With PET-MAD-S 1.6 (machine-learned potential), we obtain for Ru6NbTi5 in Immm, No. 71 (remark: without LO-TO splitting) a highest phonon wavenumber at q = 0 (without LO–TO splitting) of 302 cm⁻¹.
With DFT-PBEsol, we obtain for the (110) surface plane of NbK3Se2Te2 in Fmm2, No. 42 (20.2 Å thick) a valence band maximum below the vacuum level of 5.16 eV.
Calculations on CoRh3Ni4Cu6 in Pm with BEEF-vdW (remark: doubtful: it includes the strain energy of another functional's geometry) yield a formation enthalpy of 0.08 eV/atom.
Calculations on zirconium germanate in I41/amd, No. 141 with DFT (r2SCAN) yield a VRH shear modulus G of 90.42 GPa, a Young's modulus (Voigt–Reuss–Hill average) of 237.5 GPa, a C11 of 372.6 GPa, a C12 of 82.62 GPa, a C13 of 145.4 GPa and a C33 of 440.9 GPa.
With DFT-PBEsol, we obtain for a neutral vacancy on the Si sublattice (V(Si)) in La4Si3 in I-43d, No. 220 (cell size N_atoms = 28) a density of states within about 0.4 eV of the Fermi energy of 0.769 states/eV per atom.
Calculations on a Ta atom occupying a Ti lattice site (Ta(Ti)) (site 2 of 2) in Ti3La4O12 in R-3, No. 148 (1 out of 6) with DFT (r2SCAN) yield a length of lattice vector a of 5.588 angstrom, a cell length c of 26.30 angstrom, a mean distance between the dopant and its 6 nearest neighbours of 1.990 angstrom and a per-atom volume change ΔV/V0 of 1.262 %.
Calculations on a Cu atom occupying a Co lattice site (Cu(Co)) in Pt7Co in Fm-3m, No. 225 (1 out of 4) with HSEsol yield a density of states within about 0.4 eV of the Fermi energy of 0.619 states/eV per atom, a spin polarisation of the electronic states near the Fermi level of -24.36 % and a maximum local spin moment of 2.521 μB.
Calculations on an atomically thin sheet of plutonium triiodide in Cmcm, No. 63 (1-layer slab) with r²SCAN+D3(BJ) yield a calculated Eg of 0.27 eV.